Simulation summary

r2SCAN meta-GGA gives Ta2P4O15 (space group P21) a calculated density of 4.10 g/cm^3, a decomposition energy (negative if stable) of 39 meV/atom and a cohesive energy of 5.97 eV per atom.
r2SCAN meta-GGA gives VSr2O4Br (space group #57) a calculated density of 4.32 g/cm^3, a decomposition energy (negative if stable) of -28 meV/atom and a cohesive energy of 5.67 eV per atom.
r2SCAN meta-GGA gives SnSr2O4 (space group #138) a calculated density of 5.70 g/cm^3, a decomposition energy (negative if stable) of -11 meV/atom and a cohesive energy of 5.22 eV per atom.
r2SCAN+U gives MgZn15V16O48 (space group P1) a calculated density of 4.98 g/cm^3 and a decomposition energy (negative if stable) of 29 meV/atom.
r2SCAN meta-GGA gives AuPt (space group #166) a calculated density of 19.96 g/cm^3, a decomposition energy (negative if stable) of 26 meV/atom, a cohesive energy of 4.50 eV per atom and a DOS at the Fermi level of 0.47 per eV per atom.
r2SCAN+rVV10 gives Mg4Hg11CrSe16 (space group I-42m) a calculated density of 6.75 g/cm^3, a decomposition energy (negative if stable) of 73 meV/atom and a cohesive energy of 2.48 eV per atom.
HSE06 hybrid DFT gives Sn16MgCu12Ca3O48 (space group #42) a calculated density of 6.62 g/cm^3 and a decomposition energy (negative if stable) of 38 meV/atom.
PBE0 gives RhY11F36 (space group #1) a calculated density of 5.22 g/cm^3 and a decomposition energy (negative if stable) of 82 meV/atom.
r2SCAN meta-GGA gives CoScC2 (space group #129) a calculated density of 5.32 g/cm^3, a decomposition energy (negative if stable) of 10 meV/atom, a cohesive energy of 6.33 eV per atom and a DOS at the Fermi level of 0.11 per eV per atom.
In experiments on TiCu (amorphous), the density is 6.25 g/cm³. r2SCAN meta-GGA gives gamma-TiCu (space group P4/nmm) a calculated density of 6.56 g/cm^3, a decomposition energy (negative if stable) of -10 meV/atom, a cohesive energy of 4.42 eV per atom and a DOS at the Fermi level of 0.58 per eV per atom.
When In2O3 (R-3c) is measured, the density is 7.31 g/cm³ (corundum type, calculated from cell). When In2O3 (Ia-3) is measured, the cohesive energy is 4.46 eV per atom (heats of formation). r2SCAN+rVV10 predicts that corundum-type In2O3 (space group R-3c) has a calculated density of 7.29 g/cm^3, a decomposition energy (negative if stable) of 16 meV/atom and a cohesive energy of 4.66 eV per atom.
GGA-PBEsol predicts that VTa63N64 (space group #225) has a calculated density of 15.28 g/cm^3, a decomposition energy (negative if stable) of 296 meV/atom and a DOS at the Fermi level of 0.39 per eV per atom.
In the lab, MgAg (Pm-3m) shows a density of 6.111 g/cm³ (beta', single crystal, 77 K). DFT-LDA gives MgAg (space group Pm-3m) a calculated density of 6.48 g/cm^3, a decomposition energy (negative if stable) of -35 meV/atom and a DOS at the Fermi level of 0.28 per eV per atom.
r2SCAN meta-GGA gives Pd3CeAs2 (space group #12) a calculated density of 9.19 g/cm^3, a decomposition energy (negative if stable) of -22 meV/atom, a cohesive energy of 4.56 eV per atom and a DOS at the Fermi level of 0.48 per eV per atom.
r2SCAN+rVV10 predicts that HfCd8Hg3Se12 (space group #1) has a calculated density of 6.35 g/cm^3, a decomposition energy (negative if stable) of 123 meV/atom and a cohesive energy of 2.76 eV per atom.
r2SCAN meta-GGA predicts that benitoite-type SnBaSi3O9 has a calculated density of 4.12 g/cm^3, a decomposition energy (negative if stable) of -28 meV/atom and a cohesive energy of 6.10 eV per atom.